First-principles data

Calculations on one N2 molecule in BPSG dielectric containing three boron and two phosphorus atoms per 14 silicon atoms (represented by Si$_{28}$B$_{6}$P$_{4}$O$_{75}$) (at one cell's bottleneck, in a ring of 5 Si, 3 B, 2 P and 10 O atoms, centred 1.99 Å from the nearest atom of the undisturbed glass, closest contact N to B 2.56 Å) with PBE0-D3(BJ) on r2SCAN+rVV10 geometries (remark: not checked against measurements; the glass is a bond-switching model) yield an activation energy for permeation, from the gas phase to the top of the easiest path through the glass of 0.97 eV and an E$_{a}$ for diffusion (highest transition state on the easiest route through the glass vs. the most stable site) of 1.18 eV. Calculations on the splitting of the Si–F bond in Si(SiH$_{3}$)$_{3}$–F (a cluster mimicking Si after halogen-based etching) by molecular water under aqueous conditions (4 further explicit waters, in pure water, associative path) with ωB97M-V/SMD//B3LYP-D4 (remark: this method missed its lab check; no saddle was found, so a constrained structure stands in for it) yield a relative electronic energy of TS1 (Si–O bond forming, separated reactants = 0) of -8.0 kJ mol⁻¹. With PBEsol on HSE06 geometries, we obtain for a scandium–calcium defect pair ($\mathrm{Sc_{Al}}$–$\mathrm{Ca_{Al}}$) in AlN (charge +1, spin 1, about Cs symmetry, nucleus: Al with 4 N at 1.85 to 1.91 Å, 1.91 Å from the atom with the most spin, mean of 2 alike) an aluminum-27 nuclear quadrupole coupling eQV_zz/h of 5.01 MHz and a Voronoi spin population of the atom of -0.002 electrons. Calculations on wurtzite-type ZnO substituted with sodium on 8.33% of the cation sites and compensating oxygen vacancies on 4.17% of the oxygen sites (stress-free, one quasi-random Zn44Na4O46 cell) with HSE06 hybrid DFT (remark: the same calculation in r2SCAN+rVV10 missed its lab check) yield a high-frequency dielectric constant perpendicular to the c axis of 3.58 and an ε∞ (E ∥ c) of 3.64.